Computed values

| Crystal | Case | Theory | Result |
|---|---|---|---|
| polar orthorhombic (Pca21) Hf0.25Zr0.75O2 with Gd on 6.25% of the cation sites and compensating vacancies on 1.56% of the O sites | stress-free, one quasi-random Zr23Hf7Gd2O63 cell | r2SCAN+rVV10 | volume per cation site 34.15 Å³; mean polar displacement of the anions from their fluorite sites 0.274 Å |
| wurtzite-type Zn$_{0.67}$Mg$_{0.33}$O containing 8.33 at.% substitutional sulfur on an anion basis | stress-free, one quasi-random Zn32Mg16O44S4 cell, uniform polarization reversal through the layered hexagonal structure | r2SCAN+rVV10 | volume per cation site (at the transition state) 23.47 Å³; c/a ratio (at the transition state) 1.293; theoretical band gap (at the transition state) 1.97 eV |